First-principles data

Within HSE06, as a correction to r2SCAN+rVV10, the (11-20) facet of MgZn2As2 (space group P-3m1) is found to have an ionisation energy by HSE06 of 4.51 eV and an electron affinity by HSE06 of 3.75 eV.